Simulation summary

| compound | symmetry | functional | remark | total magnetic moment per atom [μ_B/atom] |
|---|---|---|---|---|
| C1 I2 Y2 | P-3c1, trigonal | r2SCAN+rVV10 | - | 0.00 |
| GeMo31O47N | P1 | r2SCAN+U | - | 0.04 |
| Ni2 Pt10 Ti1 Zn3 | P4/mmm, tetragonal | r2SCAN meta-GGA | - | 0.00 |
| Mo1 N8 Ti7 | P-43m, cubic | r2SCAN meta-GGA | - | 0.00 |
| Cd3Al2Si3P8 | Pc | r2SCAN+rVV10 | - | 0.00 |
| Ba1 Sb2 Zn2 | Pnma, orthorhombic | r2SCAN+rVV10 | - | 0.00 |
| Ge2 Os1 S14 Sm6 | P3, trigonal | r2SCAN meta-GGA | 4f moments left out | 0.00 |
| Co2 Fe1 Si3 | P2₁2₁2₁, orthorhombic | r2SCAN meta-GGA | the magnetic order is undecided | 0.33 |
| C11 Na2 V6 | Fmmm, orthorhombic | r2SCAN meta-GGA | - | 0.00 |
| Ga7 La2 Pd3 | P-6m2, hexagonal | r2SCAN meta-GGA | - | 0.00 |
| Li1 Sb1 Se2 | Fd-3m, cubic | r2SCAN+rVV10 | - | 0.00 |
| Hf1 Li2 Mg1 N4 Zr1 | P3m1, trigonal | r2SCAN meta-GGA | - | 0.00 |
| Al4 C15 Mg2 Ti18 | C2/m, monoclinic | r2SCAN meta-GGA | - | 0.00 |
| BaPa2P4 | I-42d | GGA-PBEsol | - | 0.00 |
| rhombohedral MoB₂ | - | r2SCAN meta-GGA | - | 0.00 |
| N3 Ti2 Zr2 | R-3m, rhombohedral | r2SCAN meta-GGA | - | 0.00 |